r2SCAN+rVV10//rev-vdW-DF2 predicts that the reaction Mo(CH2CHCH2)Cp(CO)2* → Mo(CH2CHCH)Cp(CO)2* + H* on Mo(110) precovered with 9.1 NH per nm² (surface cell area 1.75 nm²) (remark: the same calculation in rev-vdW-DF2 missed its lab check on clean surfaces' barriers; the layer has a lower arrangement that the search missed; the layer rearranges into a higher form than its reference, and a lower one may exist; it binds differently on the clean surface) has a ΔE_TS relative to the clean surface (gas-phase reference for both) of 2.29 eV.

RPBE//rev-vdW-DF2 predicts that the reaction Ru(acac)2(CO)2* → Ru(acac)2(CO)* + CO* on Ru(0001) precovered with 5.0 O per nm² (1.59 nm² cell, acac: acetylacetonate) has a ΔE_TS relative to the clean surface (gas-phase reference for both) of 0.73 eV.